Computed values

Task: estimate the TASK result for interstitial O near the interface of orthorhombic Hf0.5Zr0.5O2(100) on amorphous Al2O3 (0.6 Å into the orthorhombic Hf0.5Zr0.5O2 from interface 1, bonded to 1 Hf + 1 O + 1 Zr at charge 0, bonded to 2 Al + 1 Hf + 1 Zr at charge -2) (remark: one site in one model; a metastable level in HSE06; the defect moves or rebonds away from this site; its depth differs with its charge; the same calculation in HSE06 missed its lab check).
Answer: transition level above valence band of orthorhombic Hf0.5Zr0.5O2 (-1/-2) 1.33 eV